Simulation summary

According to ωB97X-D3(BJ), the transition state of the gas-phase protolysis Ir(CH2CHCHCH2)Cp + HCOOH → Ir(CH2CHCHCH2)(HCOO) + CpH (singlet path) has an imaginary frequency magnitude of 1525 cm⁻¹ and a Hirshfeld charge of the first reactant fragment of 0.08 e.
According to r2SCAN ΔSCF on r2SCAN+rVV10 geometries, a C atom (in C14H17Ru; bonded to H, 2 C and Ru; one of 4 alike) of reacted Ru(EtCp)2 (split into C14H17Ru (on Ta) and H (on Ta)) on bare Ta(110) (coverage 0.81 per nm²) (remark: not checked against measurements; other products may be lower) has an initial-state part of the C 1s shift (relative to C bonded to H, 2 C and Ru in gaseous Ru(EtCp)2, a mean over 8 such atoms, after adding the adsorbate-free surface's work function) of 1.76 eV.
At the DD-RSH-CAM level, a B_Sb center in AlGaSb2 in P-4m2 (ordered phase of the alloy) (remark: a further charge may be stable) shows a max. stable charge state q of 0.00 e and a lowest thermodynamically stable charge state of -2 e.
At the harmonic transition-state theory on optB88-vdW//rev-vdW-DF2 level, the dissociative step O2* → 2 O* on the Ir(211) slab precovered to 1.6 hfac nm⁻² (1.82 nm² cell, hfac: hexafluoroacetylacetonate) (remark: the same calculation in rev-vdW-DF2 missed its lab check on clean surfaces' barriers; any barrier to entering the layer is left out) shows a log10(s_r) at 300 °C, with s_r the reactive sticking coefficient without blocking by the layer of 0.0.
According to rev-vdW-DF2, the reaction 9 Cu(dmap)2(g) + 15 [AlH(CH3)2]2(g) → Cu9Al4(s) + 18 Al(dmap)(CH3)2(g) + 8 Al(CH3)3(g) + 15 H2(g) (dmap: 1-dimethylamino-2-propoxide) (remark: this method missed its lab check, putting depositions too far uphill) has a ΔE_elec of reaction of -36.11 eV, a Gibbs free energy of reaction at 200 °C and 1 bar partial pressure of each gas of -46.55 eV, a Gibbs free energy of reaction at 300 °C and 1 bar partial pressure of each gas of -48.58 eV and a Gibbs free energy of reaction at 400 °C and 1 bar partial pressure of each gas of -50.64 eV.
At the harmonic transition-state theory on optB88-vdW//rev-vdW-DF2 level, the reaction Mo(PhMe)2* → Mo(PhMe)* + PhMe* on Mo(110) precovered with 9.1 O per nm² (surface cell area 1.75 nm²) (remark: the same calculation in rev-vdW-DF2 missed its lab check on clean surfaces' barriers; the barrier may be too high, as the path starts above the reactants' lowest state; the path may rise further; any barrier to entering the layer is left out; only an estimate, as no saddle converged; may be too fast, as any rise to the separated fragments isn't counted) shows a log10(s_r) at 300 °C, with s_r the reactive sticking coefficient without blocking by the layer of -5.7.
At the PBEsol level, Co diffusion in bulk hcp Ru (remark: the same calculation in r2SCAN missed its lab check) shows a migration energy of the Co–vacancy pair on Ru sites of 2.17 eV.
According to r2SCAN, a Co_Ti center in anatase (TiO2) (net spin moment: 2 μB for charge +1, 1 μB for charge 0) (remark: the same atoms are lower as another defect; the host also self-traps holes; such barriers missed their lab check, and real ones can be far lower) has a classical hole-capture energy barrier from the crossing of the configuration-coordinate curves, initial charge 0 of 0.01 eV and a Marcus barrier for valence-band hole capture by the 0 charge state of 0.02 eV.
According to LAK ΔSCF on r2SCAN geometries, a Ga atom (neighbours O at 1.84, 1.92, 1.96 and 2.21 Å; H at 1.58 Å; nearest metal Ga at 3.14 Å; 1.58 Å from the defect) at an O vacancy holding two H (charge 0; as two H on metals; the missing O was bonded to 2 In and 1 Ga; nearest metals Ga at 1.9 Å, Ga at 2.7 Å, In at 2.9 Å, Ga at 3.2 Å and In at 3.3 Å) in amorphous indium-gallium oxide (1:2 In:Ga) (remark: not checked against measurements; a learned potential made the glass) has a Ga 2p BE shift vs. mean Ga BE of the defect-free film of -0.74 eV.
According to rev-vdW-DF2//r2SCAN+rVV10, the removal of one surface atom as ZrCl4(g) on initially unpassivated ZrN(100) with chlorine adsorbed to an areal density of 4.8 atoms/nm² (0.84 nm² surface cell) (remark: not checked against measurements; an upper bound) has an E_rem, lowest value among the sites found, any ligands sourced from the surface of 5.91 eV.
According to r2SCAN+rVV10 on rescaled r2SCAN geometries, an I_i center in AlRu in Pm-3m (host Al forced off its site and replaced there by I, exposed to 1 bar I2 gas, compound formation suppressed) (remark: not checked against measurements; the lowest interstitial has a host atom off its site, which may take a high barrier to reach; the small cell strains the interstitial, raising its energy) has a common logarithm of the equilibrium I-to-host atom ratio in solid solution at 100 °C of -114.9, a common logarithm of the equilibrium I-to-host atom ratio in solid solution at 400 °C of -65.5 and a common logarithm of the equilibrium I-to-host atom ratio in solid solution at 800 °C of -42.5.
According to finite-field PBEsol, those unreacted O-H bonds that were held in place (5 per cell) around the step O-SiMe3* + SiH(NMe2)3 → O-SiH(NMe2)2* + SiMe3(NMe2) (earlier: SiMe3(NMe2) binds at O-H and loses NMe2 as HNMe2) on α-cristobalite SiO2(101) with 4.9 single silanols per nm² (1.6 nm² cell) (remark: not checked against measurements; the product may have lower forms; each bond is taken as a local mode) has a ΣI_IR of their stretches (after the step, E ∥ surface normal) of 18 km/mol.